{"formula": "monoclinic PtAu2ZrO5", "sg": "Pm, no. 6", "xc": "r²SCAN", "total magnetic moment per atom [μ_B/atom]": 0.01}